DFT results

[LAK on r2SCAN geometries] InGaZnO4 with an amorphous structure, O atom (bonded to 2 In and 1 Ga; 1.56 Å from the defect) at an O vacancy (charge +2; the missing O was bonded to 1 In, 1 Ga and 1 Zn; nearest metals In at 2.2 Å, Ga at 2.4 Å, Zn at 2.7 Å, Zn at 2.8 Å and In at 3.2 Å) (remark: such values missed their lab check; a learned potential made the glass): quadrupole coupling C_Q of ¹⁷O = 5.75 MHz